{"compound": "cobalt at the coincidence-lattice interface between Cu(111) and the C-terminated (-1-1-1) face of cubic 3C-SiC", "system": "area per solute 0.72 nm², supercell with 13:9 surface cells, rotation angle 13.9°, in-plane strains in SiC of -1.4% and -1.4%", "method": "RPBE", "remark": "the same calculation in r2SCAN missed its lab check; an idealized interface, with no sites tried inside the SiC", "ΔW_sep per solute atom (Rice-Wang), solute on the Cu fracture surface, negative for embrittlement [eV]": 0.20}
{"compound": "Cu(111) with 1.1 H per nm² on its terrace", "system": "etch step *Cu + *H → CuH(g) (the Cu is an adatom, and takes H from the terrace), 0.88 nm² cell", "method": "transition-state theory on rev-vdW-DF2//r2SCAN+rVV10", "remark": "not checked against measurements; a higher saddle may lie on the way; the products lie above the transition state", "log10 of the barrier-crossing rate constant in s⁻¹ at 25 °C": 8.8, "log10 of the barrier-crossing rate constant in s⁻¹ at 250 °C": 10.3, "log10 of the barrier-crossing rate constant in s⁻¹ at 600 °C": 11.1}
{"compound": "CH2C(C)CHC adsorbed on Ru(0001)", "method": "RPBE//rev-vdW-DF2", "remark": "the same calculation in rev-vdW-DF2 missed its lab check", "formation energy referenced to gas-phase CH4 and H2 [eV]": 6.11}
{"compound": "α-cristobalite SiO2(101) with 4.9 Si-CH3 per nm²", "system": "etch step (*O)3Si(CH3) + H2O(g) → (*O)2Si(CH3)(OH) + *OH (H2O breaking the Si-O back bond), 1.63 nm² surface cell", "method": "HSE06-D3(BJ)//r2SCAN+rVV10 with a CCSD(T) cluster correction", "remark": "not checked against measurements", "E_ads = E(surface + reactant) − E(surface) − E(reactant) [eV]": -0.31, "E(product) − E(separated reactants) [eV]": 1.15}
{"compound": "low-density a-InGaZnO4 (ρ = 5.53 g/cm³)", "system": "Ga atom (neighbours O at 1.83, 1.87 and 1.88 Å; H at 1.62 Å; nearest metal Ga at 2.97 Å; 1.62 Å from the defect) at an O vacancy holding one H (charge -1; as H on metal; the missing O was bonded to 1 In, 1 Ga and 2 Zn; nearest metals Ga at 1.9 Å, Zn at 2.0 Å, In at 2.2 Å, Zn at 2.7 Å and Ga at 3.5 Å)", "method": "r²SCAN", "remark": "such values missed their lab check; a learned potential made the glass; it may ionize in a larger cell; metals trap two of the electrons, and in HSE06 such forms are almost never as stable as charge +1", "⁷¹Ga NMR quadrupolar coupling parameter C_Q [MHz]": 26.0, "asymmetry parameter of the nuclear quadrupole interaction": 0.67}
{"compound": "trivalent silicon center (three Si-Si back bonds) plus added hydrogen near the (001) Si/Si2N2O boundary", "system": "in the silicon, 1.0 Å away from interface 2", "method": "HSE", "remark": "one site in one model; shallow levels aren't counted; a lower structure may be missing", "charge state stable for all Fermi levels in the Si band gap [e]": 0.00}
{"compound": "substrate-free film of 6 cation layers cut parallel to (10-10) from a wurtzite-type ZnO crystal (P63mc)", "system": "double-sided adsorption, 2 H2O per side per (2×1) cell of 34 Å²", "method": "r2SCAN on r2SCAN+rVV10 geometries", "remark": "not checked against measurements; sensitive to the arrangement of H", "absolute vacuum-level difference between the two surfaces [eV]": 0.00}
{"compound": "Cl2 adsorbed on the clean Ir(111) surface", "system": "coverage 0.98 per nm², reacted: split into 2 × Cl (on Ir), 1 Cl-Cl bond opened", "method": "vdW-DF2", "remark": "the same calculation in r2SCAN+rVV10 missed its lab check", "E_ads for reactive adsorption from the gas phase (negative if exothermic) [eV]": -2.79}
{"compound": "Li2MgPb", "space_group": "Fm-3m", "system": "r2SCAN structure", "method": "r2SCAN + spin-orbit coupling + Boltzmann transport with a constant mean free path", "remark": "the same calculation in r2SCAN missed its lab check; the mean Hall coefficient's sign depends on the scattering that is assumed", "initial slope dρ_H/dB of the ordinary Hall resistivity at 295 K (negative if electron-like) [×10⁻¹⁰ m³/C]": -0.680}
{"compound": "polar orthorhombic (Pca21) Hf0.5Zr0.5O2 with Ge on 3.12% of the cation sites and uncompensated vacancies on 1.56% of the O sites", "system": "stress-free, one quasi-random Zr16Hf15GeO63 cell, uniform polarization reversal through the tetragonal structure", "method": "HSE06 on r2SCAN+rVV10 geometries", "remark": "not checked against measurements", "polarization reversal barrier [meV per formula unit]": 44.3}
{"compound": "hexagonal La2O3", "system": "Bi-on-La substitution, chemical potentials referenced to the elemental phases", "method": "HSE", "remark": "a hybrid suits this metal reservoir poorly; not checked against measurements", "formation energy with the Fermi level at midgap [eV]": 6.05, "equilibrium charge state for a mid-gap Fermi level [e]": 0.00, "formation energy in the 0 charge state with the Fermi level at the valence band maximum [eV]": 6.05, "formation energy in the -3 charge state with the Fermi level at the valence band maximum [eV]": 18.14, "formation energy in the -4 charge state with the Fermi level at the valence band maximum [eV]": 22.38}
{"compound": "gas-phase reaction Hf(CH3O)(MeCp)2(CH3) + cyclo[OSiH2OSiH2] → Hf(OSiH2OSiH2OCH3)(MeCp)2(CH3)", "system": "second reactant: a molecular model of a siloxane ring of two Si; surface modeled: silica", "method": "r2SCAN-D4//ωB97X-D3(BJ)", "remark": "not checked against measurements", "enthalpy of the singlet transition state for step 2 of 2 relative to the separated reactants at 298 K [kJ/mol]": -89.9}
{"compound": "amorphous Si3N4 with 4.3 NH2 and 4.3 NH per nm²", "system": "C atom (in C6MoO6; bonded to O and Mo; 4.0 Å above the adsorbate-free surface's top heavy atom) of reacted Mo(CO)6 (turned into C6H2MoNO6 (with NH2 from the slab, on Si)), coverage 0.86 per nm²", "method": "r2SCAN ΔSCF on r2SCAN+rVV10 geometries", "remark": "not checked against measurements; one small patch, and a learned potential made the glass; the surface is metastable, as it has a lower form; other products may be lower", "core-level C 1s binding-energy shift (relative to C bonded to O and Mo in gaseous hexacarbonylmolybdenum) [eV]": -2.99, "initial-state part of the C 1s shift (relative to C bonded to O and Mo in gaseous hexacarbonylmolybdenum) [eV]": -1.98, "final-state (screening) part of the C 1s shift (relative to C bonded to O and Mo in gaseous hexacarbonylmolybdenum) [eV]": -1.01}
{"compound": "isolated slab with 8 metal-atom layers built from bulk ferroelectric Pca21 ZrO2 in the (101) orientation", "system": "bulk P ∥ c, clean slab", "method": "one-shot HSE06 on r2SCAN+rVV10 orbitals and geometries", "remark": "not checked against measurements", "E_rel of the parent crystal (reference: bulk monoclinic P21/c) [meV per cation]": 62.4}
{"compound": "H adatom on Al/Ni-terminated NiAl(110) at an initial O coverage of 10.7 nm⁻²", "system": "surface cell area 0.94 nm²", "method": "optB88-vdW//rev-vdW-DF2", "remark": "the same calculation in rev-vdW-DF2 missed its lab check on clean surfaces; the surface itself rearranges", "formation energy referenced to gas-phase H2 [eV]": -0.33, "adsorption energy relative to that on the clean surface (positive = destabilized) [eV]": -0.08}
{"compound": "the reaction SiBr2CH3* → SiBrCH3* + Br* on Si-terminated C49-TiSi2(021) (axes a < c < b)", "method": "r2SCAN+rVV10//rev-vdW-DF2", "remark": "not checked against measurements", "reaction energy for separately adsorbed reactants and products [eV]": -0.72}
{"compound": "wurtzite AlN with Zn on 25% of the cation sites and Sn on 25% of the cation sites", "system": "stress-free, one quasi-random Al24Zn12Sn12N48 cell", "method": "r2SCAN+rVV10", "remark": "this method missed its lab check", "square of the thickness-mode electromechanical coupling factor kt [%]": 5.3}
{"compound": "cation–anion codoped Pca2₁ ZrO2 (Nb on 12.5% of cation sites, N on 6.25% of anion sites)", "system": "zero stress, single Zr28Nb4O60N4 SQS, homogeneous polarization switching via the tetragonal phase", "method": "r2SCAN+rVV10", "remark": "the tetragonal structure is distorted", "transition-state cell volume normalized per cation site [Å^3]": 33.82, "theoretical band-gap energy (at the transition state) [eV]": 3.13}
{"compound": "I⁻ + GeClI2 dissociation channel of isolated GeClI3⁻", "method": "ωB97M-V//ωB97X-D3(BJ)", "remark": "not checked against measurements", "fragmentation energy at 0 K [eV]": 1.90}
{"compound": "3C-SiC", "system": "Be-on-C substitution, q = +4, Be relaxed off-site to a vacancy–interstitial-like geometry, no electron–phonon scattering, defect density 1e20 cm⁻³", "method": "PBEsol (partly with r2SCAN force constants) + T-matrix and Boltzmann transport", "remark": "the same calculation in r2SCAN missed its lab check on dopants that give free carriers; the defect's scattering is probably a little low; from a small supercell, whose images affect the defect strongly", "mode-averaged phonon-defect scattering rate at 2 THz with only the interatomic force constants (IFCs) perturbed [ns⁻¹]": 0.39, "mode-averaged phonon-defect scattering rate at 3 THz with only the interatomic force constants (IFCs) perturbed [ns⁻¹]": 2.6, "mode-averaged phonon-defect scattering rate at 4 THz with only the interatomic force constants (IFCs) perturbed [ns⁻¹]": 14, "mode-averaged phonon-defect scattering rate at 6 THz with only the interatomic force constants (IFCs) perturbed [ns⁻¹]": 280, "mode-averaged phonon-defect scattering rate at 8 THz with only the interatomic force constants (IFCs) perturbed [ns⁻¹]": 140, "mode-averaged phonon-defect scattering rate at 12 THz with only the interatomic force constants (IFCs) perturbed [ns⁻¹]": 160}
{"compound": "gas-phase formation of SiH2Cl2 and Al(CH3)2Cl from SiHCl3 and AlH(CH3)2 via ligand exchange", "method": "ωB97M-V//ωB97X-D3(BJ)", "κ_Eckart (highest TS, 100 °C)": 1, "κ_Eckart (highest TS, 200 °C)": 1, "κ_Eckart (highest TS, 300 °C)": 1, "κ_Eckart (highest TS, 400 °C)": 1}
{"compound": "the aqueous cleavage of the Sn-O bond of Sn(OH)3-OSn(OH)3 (a cluster model of SnO2) by OH⁻", "system": "no further explicit waters, etchant at 1 mol/L, hydrolysis", "method": "r2SCAN-D4/SMD//B3LYP-D4", "remark": "this method missed its lab check; the metal has fewer neighbors than in many solids, so may react far more easily than its film; the metal may hold too few waters; with so few waters the separated reactants lie too high, so the etchant seems too reactive; ωB97M-V's barriers on metals are below measured ones; forms with a further bridge, which can be much lower, were left out", "Gibbs free energy barrier at 25 °C (largest rise from the reactants or any preceding minimum) [kJ/mol]": 96.1, "log10 of the per-bond transition state theory rate in s⁻¹ at 25 °C in 1 M etchant": -4.0}
{"compound": "Ag", "space_group": "Fm-3m", "system": "Re solute–vacancy exchange jump into a neighboring Ag site, jump vector (0, 0.5, 0.5) in fractional coordinates, jump length 2.9 Å", "method": "r2SCAN + a wind-force scattering model", "remark": "this method missed its lab check; the functionals differ widely; not relaxed in its magnetic state", "K (= Z*w·ρ, j ∥ jump direction, negative along the electron flow) [uOhm cm]": -505}
{"compound": "α-Al2O3", "space_group": "R-3c", "system": "Mg–vacancy defect pair (Mg_Al–V_O), most stable geometry for each charge state", "method": "HSE", "remark": "the supercell may bias an open shell's anisotropy; not checked against measurements", "(+1/0) charge transition level above the VBM at -1.5% hydrostatic volume change [eV]": 3.851, "(+1/0) charge transition level above the VBM at +1.5% hydrostatic volume change [eV]": 3.954, "ε(+1/0) − E_VBM at -2% biaxial (001) strain [eV]": 3.737, "ε(+1/0) − E_VBM at +2% biaxial (001) strain [eV]": 3.869, "(+1/0) charge transition level above the VBM at -1% strain under uniaxial stress along [100], most favorable defect orientation [eV]": 3.888, "(+1/0) charge transition level above the VBM at +1% strain under uniaxial stress along [100], most favorable defect orientation [eV]": 3.902}